Simulation summary

Nb₂Re₂Se₇Te (space group Pm, No. 6), +1.5% biaxial strain in the (001) plane by PBE+D3(BJ) -> first-shell Se bond distance (max.) 2.633 Å, strain along the (001) plane normal -0.813 %